{"formula": "CaHf₄Zn₅", "sg": "P4/mmm, no. 123", "xc": "HSEsol", "D(E) averaged from about 0.2 eV below to about 0.2 eV above E_F [states/eV per atom]": 0.250}
{"formula": "BaPdGe", "sg": "P213", "case": "(110) surface, 14.3 Å film", "xc": "rev-vdW-DF2", "D(E) averaged from about 0.2 eV below to about 0.2 eV above E_F [states/eV per atom]": 0.408}